compound, space group, theory, result, lab value
Sc2Mo3Si4, "Pnma, No. 62", r2SCAN, density 5.82 g/cm³; energy relative to competing phases -74 meV atom⁻¹; crystal binding energy relative to isolated atoms 5.59 eV atom⁻¹; N(E_F) 0.26 per eV per atom, -
FeIn31O32, I4mm, r2SCAN, density 5.91 g/cm³; energy relative to competing phases 19 meV atom⁻¹; crystal binding energy relative to isolated atoms 4.18 eV atom⁻¹, -
HfTaN2, "P4/mmm, No. 123", r2SCAN, density 14.52 g/cm³; energy relative to competing phases 221 meV atom⁻¹; crystal binding energy relative to isolated atoms 7.39 eV atom⁻¹; N(E_F) 0.38 per eV per atom, -
Sc4Si2N, "I4/mmm, No. 139", r2SCAN, density 3.29 g/cm³; energy relative to competing phases 94 meV atom⁻¹; crystal binding energy relative to isolated atoms 5.43 eV atom⁻¹; N(E_F) 0.73 per eV per atom, -
Zr2Ir, I4/mcm, LDA, density 10.80 g/cm³; energy relative to competing phases 5 meV atom⁻¹; N(E_F) 1.27 per eV per atom, -
Lu8Y7AlO16(O2)8, "Cm, No. 8", r2SCAN, density 7.24 g/cm³; energy relative to competing phases 61 meV atom⁻¹; crystal binding energy relative to isolated atoms 6.43 eV atom⁻¹, -
Y3ThO6, P21/m, r2SCAN, density 6.93 g/cm³; energy relative to competing phases 124 meV atom⁻¹; crystal binding energy relative to isolated atoms 7.26 eV atom⁻¹; N(E_F) 0.10 per eV per atom, -
Ca3GaAs3, "Pnma, No. 62", r2SCAN+rVV10, density 4.06 g/cm³; energy relative to competing phases -21 meV atom⁻¹; crystal binding energy relative to isolated atoms 3.90 eV atom⁻¹, "density = 4.02 g/cm³ (orthorhombic, calculated from X-ray cell)"
bismuth oxytelluride (Bi2O2Te), "I4/mmm, No. 139", r2SCAN, density 9.43 g/cm³; energy relative to competing phases -7 meV atom⁻¹; crystal binding energy relative to isolated atoms 3.46 eV atom⁻¹, -
NbPt3, "Pmmn, No. 59", r2SCAN, density 18.00 g/cm³; energy relative to competing phases -77 meV atom⁻¹; crystal binding energy relative to isolated atoms 6.59 eV atom⁻¹; N(E_F) 0.56 per eV per atom, -
ZrPdGe, Pnma, r2SCAN, density 8.73 g/cm³; energy relative to competing phases -152 meV atom⁻¹; crystal binding energy relative to isolated atoms 5.50 eV atom⁻¹; N(E_F) 0.06 per eV per atom, -
NbCuAl, Amm2, r2SCAN, density 6.98 g/cm³; energy relative to competing phases 35 meV atom⁻¹; crystal binding energy relative to isolated atoms 4.97 eV atom⁻¹; N(E_F) 0.46 per eV per atom, -